RPBE on r2SCAN geometries gives Pd on Nb's site in Nb in Im-3m (remark: not checked against measurements) a solution energy of Pd relative to bulk Pd of -0.81 eV.
r2SCAN+rVV10 on r2SCAN geometries gives an interstitial W atom in phosphosilicate glass with P/Si ratio 1/8 (net charge +3, Fermi energy at midgap, cell average over ground-state sites) (remark: not checked against measurements; the glass is a bond-switching model) a solution energy referenced to bulk W of 7.86 eV and an insertion energy relative to an isolated W atom of -0.49 eV.
DD-PBE0 on r2SCAN geometries predicts that an interstitial Mg atom in borosilicate glass with a B:Si ratio of 4:15 (net charge +2, Fermi energy at midgap, cell average over ground-state sites) (remark: not checked against measurements; the glass is a bond-switching model) has an insertion energy relative to an isolated Mg atom of -2.62 eV.
PBEsol on r2SCAN geometries gives one excess Rh atom in amorphous carbon hydrogenated to 36 at.% H (net charge +1, Fermi energy at midgap, cell average over ground-state sites) (remark: not checked against measurements; the glass is a bond-switching model; charge or spin leaves the guest in some cells; the glass settled further in some cells) a solution energy referenced to bulk Rh of 2.80 eV and an insertion energy relative to an isolated Rh atom of -3.87 eV.